Q: What does r²SCAN give for an O atom (bonded to 1 In, 1 Ga and 1 Zn; 2.76 Å from the defect) at interstitial H (charge -1; as a hydroxyl; nearest metals Zn at 2.5 Å, Ga at 2.5 Å, In at 2.6 Å, In at 2.7 Å and Zn at 3.0 Å) in InGaZnO4 in a low-density amorphous state at 5.24 g/cm³ (remark: not checked against measurements; a learned potential made the glass; metals trap two of the electrons, and in HSE06 such forms are almost never as stable as charge +1; includes a lasting rearrangement of the glass; without the cell's charged background, about 0.2 eV higher per unit of positive charge; with the core hole its sign may differ)?
A: The initial-state O 1s binding-energy shift (relative to its element's mean in the defect-free film) is -0.12 eV and the initial-state O 1s binding-energy shift (relative to the same atom without the defect) is -0.23 eV.